First-principles data

compound	symmetry	system	theory	remark	result
Al3Sc	Pm-3m	H_i defect, other low-energy H position, 3 Al + 1 Sc coordination, distance to nearest ideal Al site 1.72 Å	r²SCAN	-	H vibrational energy ħω (lowest of three modes, frozen host lattice) 121 meV; H LVM energy (middle of 3 modes, fixed host) 121 meV; highest H vibrational frequency ħω in the rigid-lattice approximation 154 meV
4H-SiC	P63mc	Ir on C's site, on the 2a site with 4 Si neighbours at a mean 1.89 Å	r²SCAN	this charge state isn't settled	Bader charge on Ir for defect charge state q = +1 -2.29 e; Bader charge on Ir for defect charge state q = -1 -2.26 e
clean amorphous InGaZnO4	-	F atom (bonded to Ga of the surface; F-surface Ga 1.75 Å) of reacted NF3 (split into NO (with O from the slab, on O), F (on In and Zn) and 2 × F (on Ga)), 0.86 nm⁻² coverage	HSE06 ΔSCF on r²SCAN+rVV10 geometries	its lab check passed, but had no case like this; one small patch, and a learned potential made the glass; other products may be lower	binding energy E_b of the fluorine 1s level with respect to the vacuum level of the surface without adsorbates (calibrated to one measured line) 689.98 eV
clean Si(111)-2×2 with adatoms	-	band of the umbrella of GeH3 bonded to Si (one mode per cell) at the reacting site after the step GeH4(g) → GeH3* + H* (at an adatom and the nearest rest atom (bare Si and bare Si)), 1.5 nm² surface cell	rev-vdW-DF2	the product may have lower forms	band position (harmonic approximation) 747 cm^-1
Ge(100)-(2×1) with two H per dimer, one on each dimer atom	-	reaction Ge2H6 → GeH2(GeH3)* + H*, lateral cell area 1.28 nm², under 10 Pa of gas	transition-state theory on r²SCAN+rVV10	this method missed its lab check on sticking probabilities; with estimated vibrations	log10 of the net rate per site in s⁻¹ at 150 °C, for this reaction in the absence of competing ones -17.8; log10 of the net rate per site in s⁻¹ at 250 °C, for this reaction in the absence of competing ones -14.1; log10 of the net rate per site in s⁻¹ at 350 °C, for this reaction in the absence of competing ones -11.6; log10 of the net rate per site in s⁻¹ at 450 °C, for this reaction in the absence of competing ones -9.8
gaseous [TiEt4]2	-	-	PBE0-D3(BJ)	-	d_Ti-C (central atom-ligand bond) 2.073 Å; intrinsic atomic orbital charge on the central Ti 1.40 e; atoms-in-molecules (AIM) charge of the central Ti atom 1.92 e; M···M distance (M = central atom) 4.934 Å
the reaction CH2N* → CH2* + N* on Si-terminated ZrSi2(021) (axes c < a < b)	-	-	rev-vdW-DF2	-	C-N bond length in the transition state (breaking bond) 1.99 Å; magnitude of the TS imaginary frequency with the slab atoms held fixed 447 cm^-1; q_Bader(ads) at the TS -2.12 e; zero-point energy correction to the forward activation energy -0.08 eV
free pair of neutral selenium and rubidium atoms	-	lowest state found, impact parameter b = 0, vs. E_cm	scalar-relativistic PBE0	not checked against measurements	distance of closest approach at 1000 eV 0.619 Å; distance of closest approach at 3000 eV 0.4343 Å
gas-phase dissociation GeMe2Cl → GeMe2 + Cl	-	-	B2GP-PLYP-D3(BJ)//ωB97X-D3(BJ)	not checked against measurements; a structure keeps a stray imaginary mode	0 K bond dissociation energy 3.15 eV
interstitial Zn in amorphous Ta4N5	-	atom relaxed after insertion at the largest voids, unweighted mean over sites	r²SCAN	a learned potential made the glass	Bader effective charge of Zn at the easiest hop's saddle, positive for electron loss 0.58 e; atomic volume of Zn from Bader analysis, saddle point of the easiest hop 12.2 Å3; magnetic moment of Zn at the easiest hop's saddle 0.0 μB; distance from Zn to its nearest atom at the easiest hop's saddle 1.99 Å
amorphous Ga-Zn oxide (Ga:Zn = 2:1)	-	O atom (neighbours Ga at 1.79 Å (which has 4 O), Zn at 1.93 Å (4 O), Zn at 1.98 Å (5 O); 2.39 Å from the defect) at interstitial H (charge 0; as H on metal; nearest metals Zn at 1.7 Å, Ga at 1.9 Å, Ga at 2.6 Å, Zn at 2.8 Å and Ga at 3.4 Å)	r²SCAN	a learned potential made the glass; the structure isn't a minimum in HSE06; this form is never the stable one in HSE06	¹⁷O isotropic hyperfine coupling constant -35.9 MHz; ¹⁷O hyperfine principal value (smallest in magnitude) -22.9 MHz; intermediate-magnitude principal component of the oxygen-17 hyperfine interaction -23.0 MHz; principal ¹⁷O HFCC (largest in magnitude) -61.8 MHz
Nb2CP MAX phase	-	cell and coordinates from the r²SCAN meta-GGA	PBEsol + Boltzmann transport with a constant relaxation time	the same calculation in r2SCAN missed its lab check on Hall coefficients for a constant mean free path	ordinary Hall coefficient R_0 at 295 K in a weak field parallel to a (negative for electron-like carriers) -2.89 ×10⁻¹⁰ m³/C; R_H (ordinary, B → 0, B ∥ c, T = 295 K, negative if electron-like) -1.59 ×10⁻¹⁰ m³/C; low-field ordinary Hall constant at 295 K, averaged over field directions (positive if hole-like) -2.46 ×10⁻¹⁰ m³/C
Ni	-	In_Ni defect	RPBE	-	local moment of the impurity atom -0.1 μB; total magnetization change on defect formation -2.2 μB
the gas-phase silylation InCl3 + SiH2Cl2 → In(SiHCl2)Cl2 + HCl	-	-	ωB97X-D3(BJ)	-	length of the new indium–silicon bond in the first reaction product 2.52 Å; Mayer bond order of the new In-Si bond in the first product 0.88; q_In (Hirshfeld, product 1) 0.51 e; H–Cl internuclear separation for the new bond in the second-listed product 1.28 Å; second-product Mayer bond order for the newly created H–Cl bond 0.99
amorphous indium gallium zinc oxide with an atomic ratio of In:Ga:Zn = 1:2:1	-	Ga atom (with a share of the trapped electrons; neighbours O at 1.89, 1.91 and 1.95 Å; nearest metal In at 2.64 Å; 1.43 Å from the defect) at an O vacancy (charge 0; the missing O was bonded to 1 In and 2 Ga; nearest metals Ga at 1.4 Å, In at 1.7 Å, Ga at 2.9 Å, Zn at 3.3 Å and Ga at 3.4 Å)	LAK ΔSCF on r²SCAN geometries	not checked against measurements; a learned potential made the glass	ΔBE(Ga 2p) relative to the Ga mean in the defect-free film -0.51 eV
amorphous In-Zn-O with In:Zn = 1:5	-	O atom (neighbours Zn at 1.82 Å (which has 3 O), Zn at 1.96 Å (4 O), Zn at 1.99 Å (5 O); 2.85 Å from the defect) with the most spin in its sphere at an O vacancy (charge +1; the missing O was bonded to 1 In and 4 Zn; nearest metals Zn at 2.0 Å, Zn at 2.0 Å, Zn at 2.0 Å, In at 2.5 Å and Zn at 2.7 Å)	r²SCAN	not checked against measurements; a learned potential made the glass; it may ionize in a larger cell; this form is never the stable one in HSE06	¹⁷O isotropic hyperfine coupling constant -43.6 MHz; ¹⁷O hyperfine principal value (smallest in magnitude) -27.0 MHz; intermediate-magnitude principal component of the oxygen-17 hyperfine interaction -27.2 MHz; principal ¹⁷O HFCC (largest in magnitude) -76.6 MHz
hafnon (HfSiO4)	-	V_O–N_O, charge +2, spin 1/2, about Cs symmetry, nucleus: Si with 3 O at 1.63 Å and 1 N at 1.77 Å, 1.77 Å from the atom with the most spin	DD-PBE0 on HSE06 geometries	the isotropic part lacks core polarization	A_iso(²⁹Si) 31.8 MHz; ²⁹Si anisotropic HFCC A_aniso (A∥ = A_iso + 2A_aniso) 0.96 MHz
clean AlN(10-10) slab	-	F atom (bonded to Al of the surface) of reacted HF (split into F (on Al) and H (on N)), 1.08 nm⁻² coverage	PBEsol ΔSCF on r²SCAN+rVV10 geometries	not checked against measurements; other products may be lower	F 1s binding energy shift relative to F bonded to H in gas-phase HF -5.02 eV
(110) slab in vacuum with 10 cation layers cleaved from bulk rock-salt MgO (space group Fm-3m)	-	2 adsorbed HF per face in a 2×2 cell (50 Å²)	r²SCAN+rVV10	not checked against measurements	average bond distance in metal layer 1 counting inward from the surface (mean of top and bottom) 2.006 Å; average bond distance in metal layer 2 counting inward from the surface (mean of top and bottom) 2.072 Å; average bond distance in metal layer 3 counting inward from the surface (mean of top and bottom) 2.096 Å; average bond distance in metal layer 4 counting inward from the surface (mean of top and bottom) 2.092 Å; average bond distance in metal layer 5 counting inward from the surface (mean of top and bottom) 2.094 Å
Rh(111) with a terrace F coverage of 9.1 nm⁻²	-	etch step *RhF3 + *F → RhF4(g) (the Rh is an adatom, and takes F from the terrace), 0.99 nm² supercell	transition-state theory on r²SCAN+rVV10	not checked against measurements; r2SCAN+rVV10's magnetism here may be an artefact; the products lie above the transition state	log10 of the first-order rate constant k (s⁻¹) for crossing the barrier at 25 °C 10.9; log10 of the first-order rate constant k (s⁻¹) for crossing the barrier at 250 °C 11.6; log10 of the first-order rate constant k (s⁻¹) for crossing the barrier at 600 °C 12.0
La-doped monoclinic ZrO2 (P21/c) with La on 6.25% of cation sites and charge-compensating vacancies on 1.56% of O sites	-	on a (111) polar-phase template at +2% epitaxial strain, in its own energetically favored orientation, one Zr30La2O63 quasirandom configuration	DFT-LDA	not checked against measurements	average low-frequency dielectric constant at constant strain 21.5; clamped static out-of-plane κ for a long axis about 55° and a 2-fold axis about 55° to the film normal, the normal lying in the obtuse angle 21.8; mean high-frequency relative permittivity 5.43; smallest principal component of the clamped static dielectric tensor 18.7; ε_2^S (static, ε_1^S ≤ ε_2^S ≤ ε_3^S, principal values) 22.2; largest eigenvalue of the static dielectric tensor at fixed strain 23.6
BaSnO3 perovskite	-	(110) film at -2% biaxial strain, space group Cmmm	r²SCAN+rVV10	not checked against measurements; functionals give different space groups	strain-induced energy change ΔE from the zero-stress state 62.9 meV per formula unit; ½(σ_11 + σ_22) in the film plane (positive when tensile) -7.4 GPa
methylated amorphous SiO2 (a model of SiOCH), with 2.8 Si-CH3 and 1.4 OH per nm²	-	reaction O-H* + Ru(chd)(CO)3 → O-Ru(CO)3(chd·H)* (Ru(chd)(CO)3 = tricarbonyl(1,3-cyclohexadiene)ruthenium), 1.45 nm² cell	r²SCAN+rVV10	not checked against measurements; one patch of a glass that a learned potential made; the slab may have a lower form	ΔE, separated reactants → adsorbed products -0.48 eV
bare CoSi2(111), ending in a Si-Co-Si trilayer	-	surface Co atom (bonded to 7 Si, and to Si of the adsorbate; 0.5 Å below the adsorbate-free surface's top heavy atom) beside reacted SiH3(NMe2) (split into C2H8NSi (on Co and Si) and H (on Co and Si)), coverage 0.91 per nm²	r²SCAN+rVV10	other products may be lower	minimum bond distance r_min(Co–Si) 2.23 Å; maximum Co–Si bond length 2.43 Å; Co–Si(ads) bond length 2.25 Å
surface reaction Al(CH3)2ClF(ads) + TaF4(ads) → Ta(CH3)F4(ads) + Al(CH3)ClF(ads) on Al-terminated Al3Ta(110)	-	-	harmonic transition-state theory on r²SCAN+rVV10//rev-vdW-DF2	the same calculation in rev-vdW-DF2 missed its lab check on barriers; the saddle is only one stage's, and another may be higher; the barrier may be too low, as DFT didn't follow the whole path; DFT didn't follow the whole path	log10 of the forward rate coefficient in s⁻¹ per surface site at 200 °C, for unit coverages of the reactants 2.2; log10 of the forward rate coefficient in s⁻¹ per surface site at 300 °C, for unit coverages of the reactants 3.7; log10 of the forward rate coefficient in s⁻¹ per surface site at 400 °C, for unit coverages of the reactants 4.8; log10 of the reverse rate constant in s⁻¹ at 300 °C, per site at unit coverages 2.3
the aqueous cleavage of the Si-N bond of Si(NH2)3-N(CH3)SiH3 (a cluster model of SiCN) by F⁻	-	3 further explicit waters, etchant at 1 mol/L, associative path	PBE0-D3(BJ)/SMD//B3LYP-D4	this method missed its lab check; the change with temperature is unreliable; ωB97M-V's Si-N barriers are far below those from measured etch rates	log10(k_Eyring/s⁻¹) per bond at 80 °C with 1 mol/L etchant 0.0
[ZrCl4(H2O)2] + Cl⁻ = [ZrCl5(H2O)]⁻ + H2O in water	-	-	PBE0-D3(BJ)/SMD//B3LYP-D4 with 12 explicit outer waters	the same calculation in ωB97M-V/SMD missed its lab check; the method's mean absolute error on like measurements is 2.2 log units	log₁₀ K_bind (25 °C) -0.8
gas-phase reaction ScCp2Br → ScCp2 + Br	-	-	a collision-limit estimate on PBE0-D3(BJ)	not checked against measurements	log₁₀ of the upper-bound high-pressure-limit rate coefficient in s⁻¹ at 200 °C -29.1; log₁₀ of the upper-bound high-pressure-limit rate coefficient in s⁻¹ at 300 °C -21.1; log₁₀ of the upper-bound high-pressure-limit rate coefficient in s⁻¹ at 400 °C -15.4
adsorbed P(CH3)3 on Cu(111)	-	-	rev-vdW-DF2	-	d_min(P–Cu), adsorbate P to surface Cu 2.26 Å; C–P bond distance in the adsorbate 1.83 Å
gaseous ZnEt2(PMe3)	-	name: diethyl(trimethylphosphine)zinc	binary-encounter-Bethe (BEB) theory on Hartree-Fock orbitals with an ωB97M-V threshold	not checked against measurements	maximum total electron-impact ionization cross section 26.5 Å²; incident electron energy at maximum ionization cross section 74 eV
P_Ti point defect 1.3 Å beneath the Al-terminated (110) surface of γ-TiAl	-	Miller indices in the 4-atom cell setting	rev-vdW-DF2	-	height h of P above the top atoms of the bare surface -1.13 Å; off-center displacement of P 0.19 Å; shortest P–Ti distance 2.57 Å; shortest P–Al distance 2.74 Å; Bader effective charge of P -1.60 e; maximum atomic displacement d_max in the host 0.27 Å
one Co atom on free-standing graphene with a trivacancy	-	-	HSE06+rVV10 on r²SCAN+rVV10 geometries	the same calculation in r2SCAN+rVV10 missed its lab check	binding energy at the most stable site, relative to the free atom (positive = bound) 5.74 eV; transition-state energy for penetration relative to the free atom -5.70 eV; energy at the most stable site relative to an adatom on the pristine sheet -5.47 eV; transition-state energy for passing through the sheet, relative to an adatom on the pristine sheet -5.43 eV